{"formula": "Ti₄CN₃", "sg": "C2/m, no. 12", "xc": "PET-MAD-S 1.6 (machine-learned potential)", "lowest zone-center optical phonon frequency (negative if imaginary) [1/cm]": 204.9}
{"formula": "ordered TiGa₀.₅Al₀.₅", "sg": "P4/mmm, no. 123", "case": "biaxially strained by +1.5% in the (001) plane", "xc": "MACE-MPA-0 (machine-learned potential)", "lowest zone-center optical phonon frequency (negative if imaginary) [1/cm]": 143.8}
{"formula": "In₂GaSbAs₂", "sg": "Imm2, no. 44", "xc": "WC", "lowest zone-center optical phonon frequency (negative if imaginary) [1/cm]": 50.04}
{"formula": "half-Heusler titanium cobalt antimonide", "case": "under uniaxial strain of -2.4% in the [110] direction", "xc": "PBEsol", "lowest zone-center optical phonon frequency (negative if imaginary) [1/cm]": 235.3, "⟨ε∞⟩": 19.76, "static refractive index n(0) averaged over directions": 4.446}
{"formula": "KLi₂BN₂", "sg": "I4/mmm, no. 139", "case": "biaxially strained by +0.5% in the (110) plane", "xc": "LDA", "lowest zone-center optical phonon frequency (negative if imaginary) [1/cm]": 94.87, "⟨ε∞⟩": 3.632}
{"formula": "cubic CsO₄Cl", "sg": "F-43m, no. 216", "case": "biaxially strained by +0.8% in the (001) plane", "xc": "PBE", "remark": "doubtful: the result may owe much to the strain of another method's geometry", "lowest zone-center optical phonon frequency (negative if imaginary) [1/cm]": -54.59}
{"formula": "ordered Mg₀.₂Zn₀.₈S", "sg": "R3m, no. 160", "case": "biaxially strained by +1.5% in the (0001) plane", "xc": "r2SCAN", "lowest zone-center optical phonon frequency (negative if imaginary) [1/cm]": 45.88}
{"formula": "YGaN₂", "sg": "R-3m, no. 166", "xc": "PBEsol", "lowest zone-center optical phonon frequency (negative if imaginary) [1/cm]": 89.01}
{"formula": "ordered Ta₀.₅Nb₀.₅Sb", "sg": "Imm2, no. 44", "xc": "MACE-MPA-0 (machine-learned potential)", "lowest zone-center optical phonon frequency (negative if imaginary) [1/cm]": 99.67}
{"formula": "alumina (Al₂O₃)", "sg": "C2/m, no. 12", "case": "lattice parameters set to Ga₂O₃ values", "xc": "PET-OMat-S+D3(BJ) (machine-learned potential)", "lowest zone-center optical phonon frequency (negative if imaginary) [1/cm]": 159.0}
{"formula": "barium tritelluride (BaTe₃)", "sg": "P-42₁m, no. 113", "xc": "r2SCAN", "lowest zone-center optical phonon frequency (negative if imaginary) [1/cm]": 40.54}
{"formula": "Al₄TeSeS₂", "sg": "Fmm2, no. 42", "xc": "MACE-MPA-0 (machine-learned potential)", "remark": "doubtful: it relaxed to a cell whose proportions differ from the given one's by over 8%", "lowest zone-center optical phonon frequency (negative if imaginary) [1/cm]": -112.7}
{"formula": "ordered Sn₀.₂₅Si₀.₇₅C", "sg": "P-43m, no. 215", "case": "under uniaxial strain of -1.2% in the [111] direction", "xc": "PBEsol", "lowest zone-center optical phonon frequency (negative if imaginary) [1/cm]": 216.9, "⟨ε∞⟩": 8.012, "static refractive index n(0) averaged over directions": 2.830}
{"formula": "Y₂TaNbO₈", "sg": "C2, no. 5", "xc": "MACE-MPA-0 (machine-learned potential)", "lowest zone-center optical phonon frequency (negative if imaginary) [1/cm]": 110.8}
{"formula": "AlBNAs", "sg": "P-6m2, no. 187", "xc": "PBE+D3", "lowest zone-center optical phonon frequency (negative if imaginary) [1/cm]": 46.70}
{"formula": "WMoO6", "sg": "P4mm", "case": "at 4.5 GPa", "xc": "MACE-MPA-0 (machine-learned potential)", "lowest zone-center optical phonon frequency (negative if imaginary) [1/cm]": -85.76}